- Fe₁₃Ga₃ (space group No. 221): r2SCAN crystal density 8.06 g/cc, formation energy with respect to competing phases 23 meV per atom, cohesive energy (E_coh) 4.40 eV per atom, density of states at the Fermi level 0.63 per eV per atom
- Bi15Sc16TcO48 (space group P1): r2SCAN crystal density 7.18 g/cc, cohesive energy (E_coh) 5.54 eV per atom
- Sr6ScGa(BO3)6 (space group R-3): r2SCAN crystal density 4.33 g/cc, formation energy with respect to competing phases -11 meV per atom, cohesive energy (E_coh) 6.35 eV per atom
- CuSn₂ (space group No. 225): r2SCAN+rVV10 crystal density 7.65 g/cc, formation energy with respect to competing phases 73 meV per atom, cohesive energy (E_coh) 3.62 eV per atom, density of states at the Fermi level 0.35 per eV per atom
- Ni₅B₂ (space group No. 15): r2SCAN crystal density 8.26 g/cc, formation energy with respect to competing phases 0 meV per atom, cohesive energy (E_coh) 5.35 eV per atom, density of states at the Fermi level 0.46 per eV per atom
- Zr₄BN₃ (space group No. 221): r2SCAN crystal density 6.87 g/cc, formation energy with respect to competing phases 21 meV per atom, cohesive energy (E_coh) 7.08 eV per atom, density of states at the Fermi level 0.30 per eV per atom
- BaPtSn₃ (space group No. 107): r2SCAN crystal density 8.42 g/cc, formation energy with respect to competing phases -64 meV per atom, cohesive energy (E_coh) 4.23 eV per atom, density of states at the Fermi level 0.34 per eV per atom
- AgHg₇Cd₁₆Se₁₆S₈ (space group No. 1): r2SCAN+rVV10 crystal density 6.13 g/cc, formation energy with respect to competing phases 44 meV per atom, cohesive energy (E_coh) 2.57 eV per atom, density of states at the Fermi level 0.23 per eV per atom
- Hf₂Ta₂Al₃ (space group No. 191): r2SCAN crystal density 10.70 g/cc, formation energy with respect to competing phases -11 meV per atom, cohesive energy (E_coh) 6.04 eV per atom, density of states at the Fermi level 0.47 per eV per atom
- HgIn2Se2 (space group R-3m): vdW-DF3-opt2 crystal density 6.24 g/cc
- Zr₁₅GaSi₁₆ (space group No. 5): LDA crystal density 5.79 g/cc, formation energy with respect to competing phases 66 meV per atom, density of states at the Fermi level 0.29 per eV per atom
- HfTaSe₄ (space group No. 12): r2SCAN+rVV10 crystal density 7.96 g/cc, formation energy with respect to competing phases 44 meV per atom, cohesive energy (E_coh) 5.50 eV per atom, density of states at the Fermi level 0.34 per eV per atom